| crystal | symmetry | system | method | distance between K and its 6th closest O neighbour [angstrom] | k_stretch(K–O) for the 6th nearest O [eV/Å²] |
|---|---|---|---|---|---|
| beta-gallia | C2/m | point defect K_Ga, Ga_oct site, defect charge -2 | DFT-HSE06 | 2.45 | 3.3 |